First-principles data

| crystal | case | functional | remark | equilibrium charge state for E_F = E_VBM of 4H-SiC [e] | equilibrium defect charge with E_F aligned to the bottom of the conduction band of 4H-SiC [e] |
|---|---|---|---|---|---|
| C vacancy with added 3 H near the interface of SiO2 on the polar faces of 4H-SiC | 3.8 Å into the 4H-SiC from interface 1, the Si face, (0001), of 4H-SiC against SiO2 | HISS | one site in one model; shallow levels aren't counted | 3 | -1 |